Compound; Space group; Theory; Remark; Alloy formation enthalpy from the Pmm2 parent compounds PbCd3SSe3 and PbZn3SSe3 [meV/atom]
PbZnCd2SSe3; Pm; r²SCAN; doubtful: the cell and its end members may not have kept one structure; -2.872